Relaxed structures from a DFT study of interstitial H in amorphous In-Ta oxide (In:Ta = 5:1)

They can include metastable forms and reference structures, such as a clean host or a free molecule. Learned potentials proposed many of the starting structures, and made any amorphous part.

A periodic cell (HIn50O100Ta10, charge +1), relaxed in r2SCAN:
161
Lattice="12.8012 0 0 0 12.8012 0 0 0 12.8012" pbc="T T T"
O 4.654 1.093 0.011
In 11.938 4.649 0.095
In 8.325 4.419 0.304
O 5.409 7.007 0.264
O 10.971 6.433 0.451
O 10.587 9.305 0.499
In 8.615 0.413 0.684
O 7.484 2.262 0.717
In 4.813 4.989 0.716
O 0.868 6.107 0.687
In 0.759 1.038 0.937
O 10.254 1.77 0.855
In 12.373 7.935 0.85
O 7.2 9.563 1.148
In 7.175 7.358 1.484
O 9.88 4.234 1.698
O 1.105 9.107 1.689
O 4.104 9.23 1.692
Ta 5.711 10.884 1.761
In 3.977 1.331 1.906
Ta 2.301 10.598 1.851
O 0.938 11.894 1.93
O 3.967 11.865 1.855
O 6.961 12.306 1.96
O 4.765 3.35 2.08
O 7.103 5.038 2.05
O 12.433 3.977 2.188
In 9.46 9.82 2.244
O 9.699 11.968 2.16
O 3.565 5.8 2.288
O 2.073 1.89 2.375
O 12.129 1.29 2.52
Ta 10.521 2.703 2.506
O 8.964 7.806 2.58
In 6.877 2.934 2.721
In 1.02 5.711 2.682
O 12.225 7.238 2.894
H 6.057 0.449 3.07
In 3.936 7.668 3.149
In 11.789 12.073 3.097
O 8.839 1.952 3.192
O 5.605 1.274 3.339
O 6.213 7.411 3.338
O 11.477 10.021 3.531
O 5.727 10.37 3.529
In 0.635 2.708 3.736
O 2.359 10.144 3.744
In 3.846 4.289 3.781
In 10.408 6.877 3.795
In 0.527 8.851 3.865
In 8.419 12.535 3.866
O 1.927 7.193 3.982
O 1.729 4.467 4.229
In 7.234 5.717 4.178
O 8.514 10.308 4.156
O 9.243 5.254 4.334
O 11.333 2.824 4.365
O 6.303 3.876 4.569
In 6.96 8.951 4.73
O 3.757 12.473 4.652
O 0.006 12.288 4.931
O 10.244 12.397 4.884
O 4.446 8.488 4.959
In 4.198 10.513 5.177
O 7.023 0.14 5.353
O 4.001 2.943 5.402
O 4.542 5.54 5.378
O 11.809 5.778 5.423
O 10.121 8.245 5.435
In 10.349 10.321 5.447
In 5.044 1.056 5.513
In 1.879 12.684 5.564
O 0.905 1.866 5.677
In 11.478 1.084 5.829
In 10.389 4.281 5.764
In 1.189 6.15 5.833
O 7.372 7.112 5.853
O 0.148 8.222 5.87
O 6.098 10.102 6.257
O 9.917 2.459 6.469
Ta 5.447 4.162 6.538
In 4.517 7.312 6.592
O 2.582 10.808 6.672
O 7.432 4.363 6.886
In 11.171 7.237 6.891
O 3.211 0.853 7.032
In 2.361 2.799 6.976
In 7.214 11.668 7.005
O 5.987 2.214 7.071
O 1.112 4.489 7.142
O 2.472 7.29 7.092
In 1.279 9.265 7.228
O 9.059 10.541 7.185
In 8.154 2.362 7.441
O 9.612 5.712 7.461
O 12.356 10.589 7.462
O 5.773 5.901 7.59
Ta 7.733 6.267 7.629
O 11.281 0.344 7.713
O 4.013 3.934 7.803
O 5.301 11.919 8.144
O 7.77 0.482 8.243
O 12.636 6.39 8.234
O 4.458 8.622 8.214
O 8.024 8.118 8.292
In 3.151 11.971 8.412
O 10.794 8.635 8.53
Ta 9.157 9.534 8.833
Ta 12.073 11.88 8.776
O 1.133 12.466 8.767
In 5.547 1.072 9.02
Ta 0.46 4.649 9.021
O 1.45 2.947 9.141
O 11.424 4.088 9.076
O 8.766 3.245 9.201
O 1.284 8.681 9.227
In 3.109 7.45 9.276
In 5.46 10.014 9.251
O 7.899 5.771 9.548
O 7.493 10.635 9.511
O 2.2 5.56 9.607
O 10.188 11.322 9.61
Ta 9.73 4.694 9.783
O 3.568 0.645 9.933
In 4.025 4.327 9.921
In 12.226 7.619 9.852
O 5.466 2.891 9.995
O 4.721 6.261 10.073
O 3.528 10.66 10.131
In 8.447 12.634 10.104
O 12.095 0.883 10.213
In 1.453 1.204 10.241
O 10.45 6.533 10.236
O 12.56 10.888 10.531
O 6.555 0.443 10.811
O 6.016 8.698 10.949
O 9.204 9.169 10.871
O 0.147 5.193 10.966
In 1.491 9.801 11.041
In 6.463 6.457 11.075
O 9.389 1.264 11.278
O 2.747 7.921 11.418
O 9.878 4.2 11.607
O 12.665 8.46 11.653
In 10.822 10.721 11.726
Ta 11.185 1.332 11.794
In 1.996 5.933 11.789
In 7.37 10.077 11.796
In 3.819 12.268 11.754
In 6.114 2.238 11.864
O 3.417 4.461 12.021
In 9.843 7.515 11.976
O 1.887 0.504 12.122
O 6.41 4.417 12.139
O 8.744 11.596 12.124
O 12.499 2.61 12.434
In 4.364 8.79 12.403
O 8.07 6.611 12.502
O 5.38 10.824 12.525
O 2.607 10.537 12.667
O 11.57 12.531 12.651

A periodic cell (HIn50O100Ta10, charge +1), relaxed in HSE06:
161
Lattice="12.8012 0 0 0 12.8012 0 0 0 12.8012" pbc="T T T"
O 4.67 1.078 0.012
In 11.959 4.606 0.14
In 8.319 4.423 0.291
O 5.437 6.997 0.283
O 10.989 6.403 0.422
O 10.64 9.233 0.444
In 8.555 0.389 0.707
O 7.472 2.259 0.7
In 4.705 5.021 0.677
O 0.864 6.033 0.75
In 12.393 7.881 0.828
O 10.233 1.623 0.871
In 0.793 1.047 0.973
O 7.146 9.545 1.13
In 7.196 7.345 1.494
O 9.948 4.132 1.593
O 1.077 9.115 1.682
O 4.074 9.235 1.673
Ta 2.282 10.595 1.839
Ta 5.688 10.883 1.752
In 3.98 1.357 1.882
O 0.934 11.9 1.947
O 3.953 11.863 1.859
O 6.945 12.298 1.965
O 4.755 3.383 2.054
O 7.212 5.033 2.078
O 12.445 3.943 2.23
In 9.541 9.786 2.248
O 9.691 11.911 2.164
O 3.605 5.821 2.328
O 2.09 1.883 2.404
O 12.13 1.266 2.519
Ta 10.528 2.629 2.485
O 9.008 7.805 2.548
In 6.875 2.967 2.689
In 1.008 5.702 2.725
O 12.218 7.231 2.899
H 6.086 0.483 2.988
In 3.936 7.686 3.149
In 11.809 12.057 3.114
O 8.835 1.934 3.166
O 5.619 1.292 3.284
O 6.242 7.403 3.343
O 11.474 10.016 3.534
O 5.699 10.365 3.509
In 0.634 2.72 3.745
O 2.352 10.143 3.733
In 3.866 4.295 3.789
In 10.415 6.88 3.813
In 0.527 8.833 3.859
In 8.432 12.501 3.856
O 1.928 7.194 3.983
O 8.504 10.273 4.136
O 1.75 4.468 4.236
In 7.26 5.708 4.187
O 9.271 5.252 4.336
O 11.3 2.781 4.351
O 6.281 3.895 4.549
In 6.921 8.963 4.72
O 3.777 12.518 4.724
O 4.459 8.507 4.945
O 0.028 12.326 4.92
O 10.246 12.367 4.896
In 4.188 10.539 5.171
O 7.038 0.156 5.314
In 5.105 1.108 5.449
O 4.002 2.939 5.418
O 4.513 5.533 5.399
O 10.165 8.229 5.445
In 10.279 10.29 5.43
O 11.823 5.76 5.454
In 1.88 12.737 5.578
O 0.888 1.914 5.664
In 10.413 4.256 5.748
In 11.48 1.074 5.824
O 7.386 7.127 5.835
In 1.213 6.158 5.851
O 0.177 8.214 5.868
O 6.087 10.159 6.215
O 9.938 2.454 6.502
Ta 5.41 4.173 6.553
In 4.526 7.33 6.572
O 2.597 10.832 6.669
O 7.399 4.371 6.884
In 11.192 7.211 6.911
In 2.311 2.836 7.017
In 7.177 11.72 6.991
O 3.035 0.866 7.123
O 5.971 2.213 7.079
O 2.503 7.309 7.073
O 1.108 4.543 7.187
In 1.333 9.266 7.192
O 9.01 10.566 7.171
O 9.586 5.732 7.444
In 8.158 2.402 7.457
O 12.417 10.55 7.523
O 5.772 5.927 7.556
Ta 7.718 6.283 7.605
O 11.549 0.316 7.702
O 4.001 3.955 7.82
O 5.295 11.968 8.148
O 7.814 0.503 8.203
O 4.509 8.639 8.193
O 12.624 6.485 8.334
O 7.976 8.15 8.261
In 3.139 11.965 8.435
O 10.719 8.685 8.454
Ta 9.083 9.555 8.808
Ta 12.081 11.8 8.835
In 5.487 1.125 9.025
O 11.395 4.149 9.012
Ta 0.416 4.713 9.076
O 1.163 12.203 9.117
O 1.437 2.977 9.159
O 8.76 3.324 9.181
O 1.391 8.742 9.187
In 3.171 7.47 9.259
In 5.457 10.039 9.261
O 7.906 5.844 9.533
O 7.477 10.664 9.522
O 2.147 5.665 9.63
O 10.167 11.363 9.588
Ta 9.723 4.776 9.746
In 12.201 7.944 9.797
O 3.553 0.647 9.944
O 5.332 2.915 10.044
In 3.915 4.37 9.964
O 4.758 6.242 10.015
In 8.428 12.677 10.078
In 1.458 1.226 10.243
O 10.524 6.609 10.198
O 3.597 10.682 10.152
O 12.127 0.771 10.262
O 12.378 10.374 10.504
O 6.573 0.539 10.761
O 6.054 8.692 10.939
O 9.194 9.168 10.861
O 0.166 4.957 11.017
In 1.568 9.749 11.039
In 6.451 6.435 11.077
O 9.439 1.258 11.234
O 2.911 7.984 11.373
O 9.799 4.305 11.558
O 0.295 7.996 11.646
In 10.692 10.704 11.722
Ta 11.193 1.227 11.83
In 1.831 6.136 11.753
In 7.364 10.061 11.803
In 3.785 12.28 11.758
In 6.087 2.27 11.863
In 9.838 7.453 11.945
O 3.296 4.642 12.014
O 1.901 0.586 12.143
O 8.683 11.614 12.115
O 6.37 4.429 12.18
In 4.461 8.779 12.419
O 12.437 2.527 12.507
O 8.059 6.615 12.499
O 5.363 10.828 12.522
O 11.555 12.4 12.634
O 2.531 10.615 12.664

A periodic cell (HIn50O100Ta10, charge -1), relaxed in r2SCAN:
161
Lattice="12.8012 0 0 0 12.8012 0 0 0 12.8012" pbc="T T T"
O 4.518 1.147 0.052
In 11.951 4.632 0.094
In 8.335 4.35 0.287
O 11.019 6.459 0.337
O 5.409 6.923 0.272
O 10.669 9.214 0.418
O 7.518 2.285 0.715
In 4.684 4.95 0.653
O 0.869 6.033 0.713
In 8.593 0.334 0.845
In 12.411 7.894 0.802
In 0.895 1.102 1.022
O 10.248 1.621 0.998
O 7.049 9.423 1.059
O 10.155 4.242 1.355
O 6.772 12.194 1.362
In 7.21 7.273 1.465
O 1.088 9.088 1.678
O 4.049 9.19 1.66
Ta 5.646 10.819 1.661
Ta 2.263 10.602 1.816
O 3.908 11.817 1.817
O 0.92 11.907 1.941
O 4.819 3.377 2.043
In 4.162 1.241 2.072
O 7.263 5.048 2.066
O 9.834 11.77 2.097
O 12.535 3.978 2.254
O 3.533 5.775 2.295
In 9.656 9.726 2.302
O 2.21 1.883 2.467
Ta 10.675 2.811 2.465
O 12.218 1.308 2.566
O 9.016 7.783 2.562
In 1.099 5.699 2.692
H 8.105 0.773 2.803
In 6.927 2.89 2.757
O 12.257 7.218 2.879
In 3.957 7.638 3.123
In 11.78 12.077 3.065
O 9.03 2.705 3.292
O 6.227 7.399 3.313
O 5.734 1.292 3.393
O 5.821 10.492 3.493
O 11.536 9.994 3.584
O 2.355 10.169 3.734
In 0.732 2.715 3.791
In 3.925 4.255 3.779
In 0.565 8.837 3.847
In 10.476 6.931 3.851
O 1.966 7.209 3.982
In 8.317 12.346 3.995
In 7.288 5.712 4.154
O 8.574 10.239 4.184
O 1.796 4.488 4.272
O 11.459 2.858 4.406
O 9.295 5.349 4.373
O 6.211 3.965 4.561
In 6.941 8.984 4.689
O 3.767 12.554 4.651
O 4.49 8.549 4.884
O 0.012 12.298 4.909
O 10.241 12.374 4.886
In 4.216 10.582 5.094
In 5.164 1.125 5.395
O 4.438 5.568 5.417
O 11.841 5.763 5.449
O 3.978 2.955 5.456
O 10.165 8.273 5.486
In 1.887 12.721 5.549
O 7.106 0.203 5.571
In 10.494 10.343 5.564
O 0.92 1.87 5.716
In 10.404 4.238 5.711
In 11.483 1.095 5.77
In 1.244 6.132 5.825
O 7.345 7.146 5.819
O 0.162 8.204 5.851
O 6.076 10.154 6.212
O 9.887 2.421 6.429
In 4.555 7.388 6.532
Ta 5.388 4.204 6.558
O 2.584 10.837 6.631
O 7.392 4.389 6.845
In 11.184 7.188 6.915
In 2.346 2.807 7.03
O 2.512 7.329 7.039
O 3.096 0.837 7.11
O 5.942 2.254 7.097
In 1.299 9.29 7.147
In 7.148 11.661 7.139
O 1.112 4.516 7.171
O 9.027 10.584 7.189
In 8.103 2.331 7.368
O 9.583 5.719 7.429
O 12.232 10.585 7.363
O 5.751 5.949 7.569
Ta 7.704 6.278 7.575
O 11.466 0.376 7.69
O 3.985 3.97 7.851
O 7.964 8.144 8.247
O 4.504 8.649 8.188
O 5.262 11.916 8.228
O 7.719 0.526 8.333
O 12.632 6.473 8.312
O 10.716 8.691 8.448
In 3.112 11.96 8.42
Ta 9.069 9.547 8.807
Ta 11.997 11.822 8.775
O 11.387 4.112 8.939
Ta 0.4 4.691 9.037
O 1.085 12.209 9.006
In 5.493 1.103 9.053
O 8.746 3.279 9.093
O 1.351 8.747 9.128
O 1.444 2.956 9.154
In 3.154 7.439 9.199
In 5.406 10.02 9.345
O 7.886 5.81 9.498
O 7.457 10.664 9.505
O 2.128 5.65 9.602
O 10.144 11.394 9.585
Ta 9.698 4.736 9.674
In 12.188 7.93 9.785
O 3.506 0.642 9.948
In 3.892 4.315 9.976
O 4.725 6.205 10.019
O 5.349 2.883 10.082
O 10.51 6.587 10.132
O 3.483 10.667 10.123
In 1.401 1.2 10.232
In 8.403 12.699 10.18
O 12.066 0.766 10.275
O 12.361 10.383 10.448
O 9.186 9.172 10.842
O 6.491 0.453 10.855
O 6.084 8.63 10.915
O 0.14 4.944 10.981
In 1.567 9.767 10.985
In 6.446 6.374 11.056
O 9.427 1.293 11.325
O 2.907 7.978 11.31
O 9.771 4.277 11.476
O 0.323 7.999 11.61
In 1.824 6.136 11.712
In 10.701 10.71 11.728
In 7.348 10.07 11.811
In 3.756 12.294 11.783
Ta 11.195 1.227 11.898
In 6.056 2.214 11.946
In 9.818 7.447 11.885
O 3.241 4.588 12.004
O 1.812 0.504 12.114
O 8.718 11.597 12.108
O 6.364 4.398 12.16
In 4.461 8.696 12.403
O 5.252 10.73 12.391
O 12.462 2.53 12.537
O 8.063 6.571 12.459
O 2.472 10.608 12.655
O 11.565 12.392 12.668

A periodic cell (HIn50O100Ta10, charge -1), relaxed in HSE06:
161
Lattice="12.8012 0 0 0 12.8012 0 0 0 12.8012" pbc="T T T"
O 4.543 1.127 0.044
In 11.976 4.632 0.101
In 8.327 4.352 0.28
O 11.042 6.453 0.319
O 5.419 6.923 0.272
O 10.675 9.204 0.414
O 7.511 2.279 0.707
In 4.68 4.968 0.657
O 0.885 6.03 0.726
In 12.419 7.887 0.793
In 8.583 0.309 0.869
In 0.889 1.087 1.016
O 10.232 1.578 0.982
O 6.99 9.408 1.032
O 10.168 4.202 1.299
O 6.784 12.158 1.387
In 7.212 7.285 1.471
O 4.02 9.185 1.645
O 1.067 9.094 1.684
Ta 5.624 10.814 1.658
Ta 2.252 10.598 1.812
O 3.893 11.818 1.826
O 0.914 11.902 1.944
In 4.152 1.269 2.039
O 4.803 3.4 2.044
O 7.283 5.053 2.066
O 9.861 11.752 2.117
O 12.522 3.976 2.255
O 3.565 5.796 2.314
In 9.711 9.72 2.32
O 2.201 1.872 2.446
Ta 10.675 2.787 2.429
O 12.212 1.3 2.541
O 9.034 7.799 2.552
In 6.922 2.911 2.733
In 1.08 5.705 2.703
H 8.12 0.761 2.822
O 12.244 7.22 2.881
In 3.95 7.655 3.126
In 11.801 12.075 3.087
O 9.031 2.71 3.245
O 5.728 1.313 3.348
O 6.243 7.402 3.32
O 5.786 10.455 3.48
O 11.55 9.999 3.614
O 2.35 10.162 3.724
In 0.726 2.713 3.769
In 3.92 4.267 3.785
In 10.471 6.941 3.861
In 0.565 8.826 3.851
O 1.954 7.2 3.982
In 8.353 12.33 4.002
O 1.792 4.485 4.248
In 7.292 5.715 4.152
O 8.572 10.227 4.185
O 11.445 2.83 4.378
O 9.298 5.361 4.372
O 6.22 3.976 4.552
In 6.926 8.989 4.69
O 3.789 12.56 4.743
O 4.474 8.539 4.894
O 0.034 12.351 4.903
O 10.256 12.352 4.911
In 4.206 10.576 5.105
In 5.222 1.144 5.344
O 4.431 5.551 5.426
O 7.11 0.171 5.544
O 3.996 2.943 5.453
O 11.834 5.755 5.466
O 10.194 8.263 5.497
In 10.458 10.325 5.572
In 1.891 12.751 5.584
O 0.932 1.912 5.688
In 10.411 4.222 5.667
In 11.489 1.094 5.777
In 1.237 6.141 5.837
O 7.362 7.148 5.813
O 0.179 8.197 5.856
O 6.071 10.165 6.196
O 9.889 2.427 6.42
In 4.531 7.375 6.535
Ta 5.387 4.195 6.552
O 2.579 10.826 6.644
O 7.38 4.39 6.848
In 11.182 7.171 6.933
In 2.337 2.827 7.032
O 2.509 7.327 7.049
O 5.955 2.241 7.08
In 7.136 11.665 7.134
O 2.966 0.841 7.192
O 1.122 4.537 7.185
In 1.294 9.288 7.158
O 9.009 10.579 7.2
In 8.114 2.342 7.381
O 9.57 5.729 7.44
O 12.248 10.579 7.388
O 5.749 5.952 7.544
Ta 7.694 6.283 7.564
O 11.536 0.369 7.689
O 3.998 3.958 7.85
O 7.965 8.146 8.243
O 4.519 8.63 8.194
O 5.258 11.922 8.229
O 7.731 0.523 8.315
O 12.63 6.486 8.333
O 10.703 8.689 8.446
In 3.107 11.943 8.434
Ta 9.061 9.54 8.815
Ta 12.009 11.811 8.79
O 11.396 4.141 8.963
In 5.489 1.098 9.06
O 8.758 3.31 9.069
Ta 0.406 4.7 9.055
O 1.364 8.747 9.133
O 1.091 12.15 9.076
O 1.423 2.963 9.162
In 3.158 7.446 9.21
In 5.403 10.014 9.341
O 7.872 5.832 9.489
O 7.45 10.661 9.509
O 2.139 5.657 9.612
O 10.148 11.393 9.582
Ta 9.688 4.771 9.654
In 12.186 7.954 9.79
O 3.512 0.616 9.96
In 3.91 4.34 9.976
O 4.743 6.217 10.015
O 5.312 2.867 10.092
O 10.511 6.613 10.136
O 3.494 10.652 10.123
In 1.414 1.194 10.212
In 8.412 12.703 10.164
O 12.09 0.759 10.277
O 12.339 10.329 10.45
O 6.522 0.488 10.832
O 9.179 9.173 10.849
O 6.084 8.648 10.921
O 0.16 4.943 10.996
In 1.57 9.758 10.983
In 6.452 6.379 11.065
O 9.46 1.298 11.266
O 2.922 7.983 11.319
O 9.698 4.329 11.447
O 0.341 7.983 11.608
In 1.827 6.148 11.717
In 10.687 10.694 11.724
In 7.338 10.083 11.813
In 3.732 12.291 11.79
Ta 11.197 1.209 11.885
In 6.059 2.217 11.939
In 9.816 7.437 11.891
O 3.257 4.626 12
O 1.823 0.552 12.111
O 8.709 11.605 12.106
O 6.358 4.4 12.168
In 4.482 8.689 12.402
O 5.227 10.74 12.398
O 12.432 2.52 12.549
O 8.057 6.591 12.469
O 11.554 12.369 12.638
O 2.43 10.634 12.651

A periodic cell (HIn50O100Ta10, charge +1), relaxed in r2SCAN:
161
Lattice="12.8012 0 0 0 12.8012 0 0 0 12.8012" pbc="T T T"
O 4.649 1.115 0.059
In 11.953 4.618 0.108
In 8.316 4.405 0.307
O 5.421 7.007 0.275
O 10.984 6.419 0.436
O 10.647 9.248 0.417
In 8.62 0.456 0.594
O 7.503 2.296 0.681
In 4.714 5.008 0.662
O 0.857 6.034 0.716
In 12.401 7.9 0.831
O 10.301 1.72 0.863
In 0.902 1.107 0.984
O 7.209 9.557 1.153
In 7.195 7.332 1.474
O 9.93 4.205 1.646
O 1.113 9.119 1.677
O 4.136 9.256 1.725
Ta 2.326 10.599 1.849
Ta 5.765 10.963 1.758
O 3.994 11.864 1.849
O 7.062 12.315 1.844
O 0.99 11.921 1.924
In 4.131 1.29 2.049
O 4.778 3.4 2.036
O 7.185 5.027 2.077
O 9.772 11.933 2.058
O 12.432 3.935 2.208
In 9.499 9.795 2.191
O 3.537 5.815 2.285
O 2.18 1.91 2.445
O 12.192 1.295 2.514
Ta 10.583 2.7 2.489
O 9.008 7.787 2.529
In 6.851 2.906 2.733
In 1.063 5.715 2.694
O 12.249 7.23 2.885
In 11.829 12.067 3.027
In 3.949 7.665 3.137
O 8.872 1.942 3.178
O 6.234 7.418 3.324
O 5.681 1.325 3.435
O 11.479 10.021 3.483
O 5.767 10.526 3.565
In 8.471 12.599 3.681
In 0.671 2.711 3.759
In 3.877 4.297 3.762
In 10.431 6.858 3.773
O 2.355 10.152 3.753
In 0.524 8.853 3.853
O 1.95 7.221 3.983
O 8.502 10.318 4.065
O 1.74 4.485 4.238
In 7.279 5.722 4.162
O 9.28 5.233 4.331
O 11.342 2.808 4.369
O 6.244 3.953 4.579
O 3.718 12.508 4.644
In 6.945 8.972 4.697
H 6.447 11.898 4.752
O 10.198 12.413 4.842
O 4.502 8.53 4.912
O 12.784 12.284 4.898
In 4.144 10.535 5.153
O 6.928 12.618 5.22
In 4.973 1.167 5.413
O 3.928 3.019 5.437
O 4.472 5.582 5.399
O 11.836 5.774 5.418
O 10.142 8.247 5.395
In 10.285 10.326 5.361
In 1.845 12.706 5.566
O 0.881 1.874 5.694
In 11.456 1.072 5.792
In 10.431 4.271 5.771
In 1.232 6.157 5.823
O 7.4 7.138 5.823
O 0.164 8.222 5.856
O 6.088 10.133 6.228
O 9.907 2.454 6.475
Ta 5.406 4.216 6.536
In 4.545 7.378 6.565
O 2.588 10.847 6.664
O 7.403 4.383 6.905
In 11.195 7.241 6.861
O 5.992 2.198 6.995
In 2.321 2.831 7.011
O 3.148 0.873 7.053
O 2.505 7.331 7.06
O 9.066 10.544 7.144
In 7.196 11.609 7.136
O 1.104 4.534 7.159
In 1.326 9.267 7.189
O 9.605 5.738 7.422
In 8.152 2.442 7.477
O 12.425 10.574 7.49
O 5.776 5.959 7.553
Ta 7.736 6.296 7.6
O 11.433 0.32 7.68
O 4.018 3.947 7.828
O 7.816 0.509 8.169
O 4.48 8.687 8.188
O 5.298 11.955 8.173
O 12.627 6.469 8.286
O 7.998 8.151 8.265
In 3.153 11.991 8.421
O 10.77 8.68 8.452
Ta 9.133 9.549 8.804
Ta 12.084 11.835 8.797
In 5.506 1.143 8.993
O 11.387 4.132 8.994
Ta 0.417 4.713 9.043
O 1.161 12.324 8.977
O 1.459 2.985 9.14
O 8.761 3.281 9.242
In 3.168 7.472 9.245
O 1.374 8.739 9.189
In 5.44 10.042 9.31
O 7.489 10.685 9.437
O 7.926 5.824 9.53
O 2.149 5.661 9.604
O 10.175 11.36 9.573
Ta 9.734 4.755 9.773
In 12.224 7.879 9.79
O 3.574 0.687 9.935
In 3.929 4.355 9.947
O 5.409 2.939 10.008
O 4.757 6.248 9.997
In 8.453 12.694 10.065
O 12.118 0.803 10.226
In 1.468 1.247 10.242
O 10.526 6.591 10.198
O 3.559 10.711 10.162
O 12.438 10.503 10.495
O 6.578 0.524 10.762
O 9.193 9.167 10.837
O 6.052 8.708 10.949
O 0.152 5 10.985
In 1.578 9.773 11.041
In 6.452 6.434 11.066
O 9.45 1.248 11.292
O 2.913 7.981 11.367
O 9.868 4.274 11.592
O 0.274 8.056 11.646
In 1.859 6.123 11.738
In 10.735 10.735 11.707
Ta 11.253 1.261 11.83
In 7.385 10.066 11.812
In 3.819 12.312 11.773
In 6.072 2.272 11.871
In 9.846 7.473 11.946
O 3.297 4.6 11.992
O 1.881 0.497 12.108
O 8.724 11.606 12.066
O 6.374 4.442 12.151
O 12.542 2.548 12.467
O 8.066 6.608 12.478
In 4.437 8.817 12.451
O 5.41 10.855 12.528
O 11.598 12.439 12.644
O 2.624 10.557 12.678

A periodic cell (HIn50O100Ta10, charge +1), relaxed in HSE06:
161
Lattice="12.8012 0 0 0 12.8012 0 0 0 12.8012" pbc="T T T"
O 4.661 1.096 0.052
In 11.972 4.612 0.121
In 8.313 4.402 0.303
O 5.441 7.004 0.279
O 11.01 6.411 0.412
O 10.648 9.229 0.404
In 8.593 0.438 0.59
O 7.492 2.285 0.673
In 4.706 5.022 0.665
O 0.874 6.029 0.736
In 12.411 7.888 0.82
O 10.282 1.646 0.865
In 0.897 1.097 0.986
O 7.171 9.549 1.137
In 7.204 7.345 1.48
O 9.957 4.148 1.594
O 1.092 9.126 1.682
O 4.104 9.249 1.706
Ta 5.751 10.962 1.749
Ta 2.315 10.597 1.842
O 7.06 12.296 1.844
O 0.982 11.918 1.931
O 3.981 11.861 1.856
In 4.121 1.308 2.021
O 4.765 3.416 2.036
O 7.22 5.009 2.087
O 9.78 11.903 2.071
O 12.441 3.925 2.214
In 9.541 9.787 2.201
O 3.583 5.834 2.308
O 2.173 1.894 2.433
O 12.186 1.281 2.501
Ta 10.585 2.657 2.468
O 9.029 7.797 2.513
In 6.842 2.913 2.718
In 1.035 5.716 2.711
O 12.237 7.232 2.886
In 3.941 7.682 3.141
In 11.845 12.059 3.051
O 8.873 1.925 3.162
O 6.255 7.415 3.328
O 5.665 1.343 3.406
O 11.486 10.024 3.507
O 5.746 10.505 3.544
In 0.672 2.713 3.744
O 2.352 10.146 3.743
In 8.493 12.583 3.674
In 3.877 4.31 3.769
In 10.428 6.884 3.79
In 0.525 8.842 3.855
O 1.94 7.212 3.981
O 8.496 10.294 4.06
O 1.746 4.484 4.219
In 7.289 5.717 4.16
O 11.328 2.787 4.348
O 9.293 5.255 4.326
O 6.249 3.96 4.576
In 6.922 8.975 4.693
H 6.459 11.892 4.747
O 3.734 12.519 4.711
O 10.205 12.395 4.85
O 4.498 8.528 4.916
O 0.003 12.331 4.897
In 4.133 10.536 5.153
O 6.944 12.616 5.192
In 5.006 1.19 5.379
O 3.939 3.017 5.44
O 4.465 5.571 5.411
O 11.839 5.771 5.44
O 10.176 8.245 5.41
In 10.244 10.313 5.361
In 1.849 12.739 5.592
O 0.889 1.912 5.672
In 10.439 4.265 5.739
In 11.456 1.073 5.792
In 1.237 6.168 5.835
O 7.412 7.138 5.816
O 0.185 8.22 5.862
O 6.081 10.166 6.197
O 9.915 2.465 6.47
Ta 5.401 4.214 6.535
In 4.535 7.373 6.566
O 2.59 10.844 6.673
O 7.39 4.377 6.911
In 11.206 7.23 6.881
O 5.989 2.186 6.995
In 2.311 2.851 7.017
O 3.059 0.882 7.107
O 2.513 7.338 7.065
O 9.044 10.542 7.146
In 7.183 11.623 7.132
O 1.117 4.561 7.177
In 1.337 9.266 7.196
O 9.596 5.742 7.42
In 8.163 2.444 7.476
O 5.779 5.963 7.531
O 12.45 10.564 7.524
Ta 7.733 6.295 7.587
O 11.52 0.312 7.67
O 4.027 3.946 7.832
O 7.85 0.506 8.144
O 4.509 8.672 8.196
O 5.293 11.97 8.179
O 12.631 6.495 8.319
O 7.999 8.15 8.253
O 10.75 8.685 8.442
In 3.143 11.986 8.431
Ta 9.117 9.544 8.802
Ta 12.089 11.82 8.814
In 5.477 1.153 8.999
O 11.398 4.165 9.006
O 1.44 2.994 9.145
Ta 0.421 4.732 9.063
O 1.166 12.258 9.072
O 8.778 3.313 9.211
O 1.403 8.746 9.191
In 3.183 7.481 9.255
In 5.434 10.048 9.316
O 7.479 10.685 9.427
O 7.923 5.845 9.521
O 2.157 5.679 9.617
O 10.175 11.363 9.566
Ta 9.73 4.787 9.756
In 12.222 7.94 9.793
O 3.564 0.672 9.942
O 5.353 2.929 10.034
In 3.931 4.386 9.954
O 4.778 6.258 9.995
In 8.449 12.695 10.047
O 12.123 0.794 10.23
In 1.465 1.249 10.227
O 10.534 6.619 10.196
O 3.574 10.713 10.165
O 12.401 10.402 10.489
O 6.597 0.566 10.728
O 9.183 9.168 10.835
O 0.174 4.978 11.003
O 6.058 8.718 10.952
In 1.585 9.761 11.04
In 6.461 6.43 11.075
O 9.459 1.233 11.27
O 2.936 7.995 11.373
O 9.814 4.316 11.566
O 0.313 8.012 11.642
In 1.847 6.149 11.743
In 10.71 10.713 11.698
Ta 11.244 1.229 11.829
In 7.379 10.062 11.818
In 3.787 12.313 11.776
In 6.065 2.273 11.87
In 9.845 7.457 11.944
O 3.304 4.652 11.992
O 1.884 0.554 12.108
O 8.703 11.606 12.056
O 6.371 4.442 12.165
O 12.494 2.53 12.492
O 8.065 6.618 12.489
In 4.464 8.801 12.453
O 5.388 10.851 12.53
O 11.589 12.4 12.611
O 2.571 10.596 12.672
